DD-RSH-CAM predicts that a Co substitutional on Mo (Co_Mo) in rhombohedral MoS2 has a nearest-neighbour Co–S distance, charge state 0 of 2.44 angstrom, an off-center distance of the Co dopant, charge state 0 of 0.05 angstrom, a nearest-neighbour Co–S distance, charge state -1 of 2.43 angstrom, an off-center distance of the Co dopant, charge state -1 of 0.05 angstrom, a nearest-neighbour Co–S distance, charge state -2 of 2.44 angstrom and an off-center distance of the Co dopant, charge state -2 of 0.02 angstrom.

DD-RSH-CAM gives Co on Cd's site in wurtzite CdS [P63mc] a nearest-neighbour Co–S distance, charge state 0 of 2.39 angstrom and an off-center distance of the Co dopant, charge state 0 of 0.02 angstrom.

HSE06 hybrid DFT predicts that Co on W's site beside a vacancy of S in free-standing monolayer 2H-WS2 (remark: such sites, shapes and spins missed their lab check) has a nearest-neighbour Co–S distance in charge state +1 of 2.21 angstrom, a Bader charge on Co (q = +1) of 0.55 e, an overall spin moment when the charge is 0 of 1 μB, a nearest-neighbour Co–S distance in charge state 0 of 2.21 angstrom, a Bader charge on Co (q = 0) of 0.57 e and an overall spin moment when the charge is -1 of 0.0 μB.